First-principles data

| compound | symmetry | system | method | result | measured |
|---|---|---|---|---|---|
| Y4SeS3 | Pm-3m | - | DFT (PBEsol) | polycrystalline longitudinal elastic wave velocity v_l 5.488 km s⁻¹; speed of sound (shear waves, polycrystal) 2.888 km s⁻¹; θ_D from the mean sound velocity 348.4 K | - |
| BeCdSSe | P3m1 | - | DFT (PBEsol) | hole eff. mass (directional harmonic avg.) 0.352 m0; isotropic shear modulus μ (Hill approximation) 25.32 GPa; Young's modulus (Voigt–Reuss–Hill average) 66.97 GPa; elastic constant C11 83.99 GPa; elastic constant C12 43.65 GPa | - |
| fcc vanadium dihydride | - | biaxial ε_∥ = -0.5%, (001) plane | DFT (PBEsol) | electron-phonon resistivity at 300 K 12 μΩ cm | - |
| MgZnSSe | P3m1 | at 1.5 GPa | HSE06@PBE | calculated band gap 2.8 eV | - |
| Li2CuSb | F-43m | +1% uniaxial strain along [111] | DFT (PBEsol) | calculated smallest direct gap 0.965 eV | - |
| omega-titanium | - | +0.5% strain applied along the [1-100] axis | DFT (PBEsol) | electron-phonon resistivity at 300 K 52 μΩ cm | unstrained Ti (phase not stated): resistivity = 42 μΩ cm (293 K, pure bulk) |
| ZrTaN2 | P-6m2 | - | r2SCAN meta-GGA | θ_D from the mean sound velocity 585.9 K | - |
| Cs3KCl4 | Pm-3m | - | DFT (PBE) | volume 42 Å^3/atom | - |
| RuCuAl2 | P4/mmm | - | r2SCAN meta-GGA | elastic constant C13 121.5 GPa; elastic constant C33 263.8 GPa; elastic constant C44 113.5 GPa; isotropic Poisson ratio (VRH) 0.263; polycrystalline longitudinal elastic wave velocity v_l 6.623 km s⁻¹; speed of sound (shear waves, polycrystal) 3.754 km s⁻¹ | - |
| gray tin (tin) | - | - | DFT (PBEsol) | lattice parameter a 6.529 Å; crystallographic density D_x 5.667 g/cc; mean nearest-neighbour (NN) spacing 2.827 Å; shortest bond length from Sn to its first coordination sphere 2.827 Å; largest Sn–ligand distance in the first coordination shell 2.827 Å | a = 6.46 Å (diamond, gray tin), density = 5.75 g/cm³ (grey tin, 293 K) |
| rock salt tantalum monocarbide | Fm-3m | under an applied pressure of 7.5 GPa | DFT (PBEsol) | incompressibility 378 GPa | TaC (Fm-3m) at ambient pressure: bulk modulus = 330 GPa |
| CaIn2 | P6_3/mmc | - | r2SCAN meta-GGA | near-Fermi-level density of states (DOS, window half-width ≈ 0.2 eV) 0.121 states/eV per atom | - |